Simulation summary

Compound  Method  Remark  Result
CeO2(111) (Fm-3m) with a CaF2(111) (Fm-3m) overlayer  r2SCAN+rVV10  -  work of separation 1.42 J/m²; shortest distance across 2.41 Å; interface dipole -0.03 eV
NiSb/BeTe(110)  DFT-r2SCAN  -  interface energy 0.97 J/m²
AlGaAs2(100) (P-4m2) [zincblende (110)] grown on InGaP2(100) (P-4m2) [zincblende (110)]  r2SCAN+rVV10  not checked against measurements  valence offset (film less substrate) 0.08 eV; conduction offset (film less substrate) 0.07 eV
junction between ZnxCd1−xS (x = 0.4375) and GaAs, pseudomorphic on Ge(110)  HSE06+SOC  -  hole barrier from the first layer into the second -1.520 eV; calculated first layer's gap 2.505 eV; calculated second layer's gap 1.306 eV
Sm on CdSe(0001)  DFT-r2SCAN  -  interface energy -2.68 J/m²
Hf5Si3 on Ge(001)  r2SCAN with HSE06 band edges  -  electron barrier 0.41 eV; hole barrier 0.24 eV
Sc3CoC4/InAlP2(001)  r2SCAN with HSE06 band edges  this method failed its lab check  electron barrier 0.74 eV; hole barrier 1.49 eV
V5Si3(101) (I4/mcm) with a Ti2AlC(0001) (P6_3/mmc) overlayer  r2SCAN+rVV10  -  work of separation 4.34 J/m²; shortest distance across 2.49 Å; contact potential 0.47 eV
junction between KxAg1−xNbO3 (x = 0.5) and LaxBi1−xGaO3 (x = 0.5), pseudomorphic on La0.5Bi0.5GaO3(001)  a dielectric-dependent hybrid+SOC  this method failed a lab check: barrier for electrons  electron barrier from the first layer into the second 1.678 eV
K3OI(100) (Pm-3m) grown on PbZrO3(001) (Pbam)  r2SCAN+rVV10 with HSE06 band edges  -  valence offset (film less substrate) 0.42 eV; conduction offset (film less substrate) -0.75 eV
FeNi3(110) (Pm-3m) with a TiB2(10-11) (P6/mmm) overlayer  r2SCAN+rVV10  -  work of separation 4.05 J/m²; shortest distance across 1.87 Å; contact potential 0.15 eV
TiGa3 on GaN(10-10)  DFT-r2SCAN  -  interface energy 1.45 J/m²
MgTiO3(0001) (R-3) with a BaAu2O4(110) (I4_1/a) overlayer  r2SCAN+rVV10  -  work of separation 1.76 J/m²; shortest distance across 1.92 Å; interface dipole 1.54 eV
Pm-3m PrHg(100) on Pnma GeS(001)  r2SCAN+rVV10 with HSE06 band edges  this method failed a lab check: a barrier's change between two metals on one substrate; 4f levels left out  electron barrier 0.82 eV; hole barrier 0.87 eV
Cs2PbCl6(100) (Fm-3m) grown on KAlF4(001) (P4/mbm)  r2SCAN+rVV10 with HSE06 band edges  -  valence offset (film less substrate) 1.74 eV; conduction offset (film less substrate) -5.54 eV
film of Al(111) (Fm-3m) on SrBi2O4(100) (C2/m)  r2SCAN+rVV10 with HSE06 band edges  this method failed a lab check: a barrier's change between two metals on one substrate  electron barrier 0.92 eV; hole barrier 2.61 eV